{"compound": "ordered V2Mo0.75W0.25Ni", "space_group": "I4/mmm", "method": "PET-OMat-S (machine-learned potential)", "maximum phonon frequency at Γ (simulation cell) [1/cm]": 296.6}
{"compound": "Bi2Pd9Zn", "space_group": "P4/mmm", "method": "HSE06 hybrid DFT", "density of electronic states g(E) within roughly 0.4 eV on either side of the Fermi level [states/eV per atom]": 0.302}